Calculated properties

[SG4] B-Ta2O5 (C2/c), (001) surface, 13.4 Å film: ionization energy = 8.3 eV
[GAM] MnTlAsI₆ (112̄0) surface (P312, no. 149), 11.0 Å thick film: ionization energy = 5.6 eV
[HSE12+SOC] Cs2PdS2 (Cmc21), (100) surface, 7.4 Å film: ionization energy = 3.0 eV
[HSE06] PtRuBaO₆ (112̄0) surface (P312, no. 149), 7.9 Å thick film: ionization energy = 6.4 eV
[vdW-DF] SnPb₂SSe₂ (100) surface (Imm2, no. 44), 8.5 Å thick film: ionization energy = 4.4 eV
[LDA] AgInTe2 (P3m1), (11-20) surface, 4.6 Å film: ionization energy = 5.6 eV
[HSE06] GaInSb₂ (110) surface (Pmc2₁, no. 26), 15.4 Å thick film: ionization energy = 4.8 eV
[PBEsol] HgZnTe2 (I-42d), (110) surface, 6.7 Å film: ionization energy = 5.1 eV
[r2SCAN] zircon-type CeSiO₄ (110) surface, 9.9 Å thick film: ionization energy = 7.7 eV
[r2SCAN] In₂ZnAg₂S₅ (010) surface (Cm, no. 8), 4.0 Å thick film: ionization energy = 5.7 eV
[HISS] Al₂BaS₄, (100) surface slab, ca. 8 Å thick, in the ordered crystal's own setting, outermost S sites occupied by O: ionization energy = 6.7 eV
[HSE06] TlAsF₆ (112̄0) surface (R3̄, no. 148), 7.6 Å thick film: ionization energy = 10.0 eV